* TiNbSi3C5 [P3m1]: r²SCAN ΔE_f -0.13 eV/atom
* orthorhombic TiSi4C5 [Imm2]: r²SCAN ΔE_f -0.28 eV/atom
* monoclinic BaAg2SiTe3Se [Cm]: r²SCAN ΔE_f -0.70 eV/atom
* cubic NbLiCu4 [F-43m]: r²SCAN+SOC ΔE_f 0.13 eV/atom